{"formula": "amorphous phase of In-Ga-Zn-O with 5:1:3 cation stoichiometry", "case": "defect-free", "xc": "r2SCAN meta-GGA", "remark": "such values missed their lab check, which had only other elements; a learned potential made the glass", "ensemble average of the mean ¹¹⁵In C_Q magnitude over 6 quenched structures [MHz]": 197, "¹¹⁵In ⟨abs(C_Q)⟩ (min over 6 quenched cells) [MHz]": 178, "maximum over 6 quenched structures of the average absolute quadrupolar coupling C_Q for ¹¹⁵In [MHz]": 207, "1σ quench-to-quench scatter of the mean absolute C_Q of ¹¹⁵In (6 quenched samples) [MHz]": 11}